Computed values

Zr4Ru5Ga in P4/mmm, neutral Zr-on-Ru antisite (site 1 of 3), 40-atom cell by r²SCAN+SOC -> N(E) within ~0.4 eV of E_F 0.445 states/eV per atom
LaPtCu4 in #216, Zn substituting for Pt, 1 in every 4 substituted by hybrid DFT (HSE06) -> N(E) within ~0.4 eV of E_F 0.383 states/eV per atom
Mn6FeGaN2 in #225 by DFT-PBEsol -> N(E) within ~0.4 eV of E_F 0.940 states/eV per atom, spin polarization near E_F -6.46 %, maximum spin magnetic moment on a single atom 2.586 μB
L12 Ni3Sn, Y substituting for Sn, 1 in every 8 substituted by DFT (r2SCAN) -> N(E) within ~0.4 eV of E_F 0.803 states/eV per atom
Mn2CoSn in F-43m, Ti substituting for Mn (next to 4 Mn and 4 Sn), 1 in 16 by hybrid DFT (HSE06) (remark: doubtful: the run may have ended in a false, metastable or unconverged electronic or spin state) -> N(E) within ~0.4 eV of E_F 0.405 states/eV per atom, spin polarization near E_F -27.46 %, net spin magnetisation per cell 69.64 μB, maximum spin magnetic moment on a single atom 4.025 μB
Hf3Ge2 in #127, La substituting for Hf (4-fold site), 1 in every 18 substituted by hybrid DFT (HSE06) -> N(E) within ~0.4 eV of E_F 0.512 states/eV per atom
Ta2Nb2Ir5 in Immm by TM (remark: doubtful: the cells may differ in a second way, such as a distortion that only some of them made, so their differences needn't come from the stated change) -> N(E) within ~0.4 eV of E_F 0.589 states/eV per atom
HfPdTe4 in P-3m1, P substituting for Te (next to 3 Pd), 1 in 16 by r²SCAN+SOC -> N(E) within ~0.4 eV of E_F 0.312 states/eV per atom
InAlS2 in C2/m by DFT (r2SCAN) -> N(E) within ~0.4 eV of E_F 0.055 states/eV per atom
TiCoPdGa in #119, neutral Ti-on-Pd antisite defect, calculated in a cell of 32 atoms by r²SCAN-L -> N(E) within ~0.4 eV of E_F 0.596 states/eV per atom
ZrPd14Sn in P4/mmm by MS-PBEl -> N(E) within ~0.4 eV of E_F 0.997 states/eV per atom
W in #223 by OFR2 -> N(E) within ~0.4 eV of E_F 0.421 states/eV per atom
Ta5WTiC7 in #160 by r²SCAN+D3(BJ)-ATM -> N(E) within ~0.4 eV of E_F 0.315 states/eV per atom
Ti2CrAg in P4/mmm by SOGGA -> N(E) within ~0.4 eV of E_F 0.943 states/eV per atom, Voigt–Reuss–Hill shear modulus 41.08 GPa, Young's modulus (Voigt–Reuss–Hill average) 112.7 GPa, stiffness matrix element C11 243.2 GPa, stiffness matrix element C12 98.31 GPa, stiffness matrix element C13 122.6 GPa
LaYSbTe in #160 by DFT (LDA) -> N(E) within ~0.4 eV of E_F 0.421 states/eV per atom
Hf3W3C4Si2 in P3m1 by r²SCAN+SOC -> N(E) within ~0.4 eV of E_F 0.401 states/eV per atom
RhAg7 in #225, neutral vacant Ag site (next to 12 Ag), calculated in a cell of 32 atoms by HISS -> N(E) within ~0.4 eV of E_F 0.288 states/eV per atom
ScRhSi3 in #65, Pt substituting for Rh, 25% Pt substitution by LDA (VWN) -> N(E) within ~0.4 eV of E_F 0.399 states/eV per atom
PtAu3 in #12 by rMS-RPBEl -> N(E) within ~0.4 eV of E_F 0.339 states/eV per atom
Sn3GeSi10 in Cm, neutral Si vacancy (site 6 of 10), 42-atom cell by HISS -> N(E) within ~0.4 eV of E_F 0.156 states/eV per atom
CaHfZrIr2 in #119 by hybrid DFT (HSE06) -> N(E) within ~0.4 eV of E_F 0.504 states/eV per atom
Ni3AgIn2 in #187, neutral Ag-on-Ni antisite defect, calculated in a cell of 36 atoms by DFT (r2SCAN) -> N(E) within ~0.4 eV of E_F 0.633 states/eV per atom
Fe2Pd3Pt3 in #69 by hybrid DFT (HSE06) (remark: not the ground state) -> N(E) within ~0.4 eV of E_F 0.388 states/eV per atom, spin polarization near E_F -31.96 %, maximum spin magnetic moment on a single atom 3.806 μB
TiWCo8Al2 in #156, neutral Co-on-Al antisite defect (next to 3 Al, 12 Co and 1 Ti), calculated in a cell of 36 atoms by BEEF-vdW -> N(E) within ~0.4 eV of E_F 1.348 states/eV per atom, spin polarization near E_F -29.30 %, net spin magnetisation per cell 27.21 μB, maximum spin magnetic moment on a single atom 1.591 μB
ScTi2Ru3 in P4/mmm by DFT (r2SCAN) -> N(E) within ~0.4 eV of E_F 0.393 states/eV per atom
WRh2 in #62 by DFT (r2SCAN) -> N(E) within ~0.4 eV of E_F 0.540 states/eV per atom
W3GeSi5 in #42, As substituting for Si (next to 1 Ge, 4 Si and 5 W), 1 in every 15 substituted by hybrid DFT (HSE06) -> N(E) within ~0.4 eV of E_F 0.124 states/eV per atom
Ti10Ga6N in #162, Al substituting for Ga, 16.7% Al substitution by DFT-PBEsol -> N(E) within ~0.4 eV of E_F 0.940 states/eV per atom
VIr8 in #139, neutral vanadium-on-Ir antisite defect (next to 11 Ir and 1 V), calculated in a cell of 27 atoms by vdW-DF3-opt1 -> N(E) within ~0.4 eV of E_F 0.926 states/eV per atom
Hf4SnC2Bi in P-6m2, neutral Bi-on-Hf antisite (site 1 of 2), 32-atom cell by MS-B86bl -> N(E) within ~0.4 eV of E_F 0.392 states/eV per atom
Nb3MoNi2Cu2 in #99 by DFT-PBEsol -> N(E) within ~0.4 eV of E_F 0.970 states/eV per atom
Ca5Mg in #187 by DFT (r2SCAN) -> N(E) within ~0.4 eV of E_F 1.112 states/eV per atom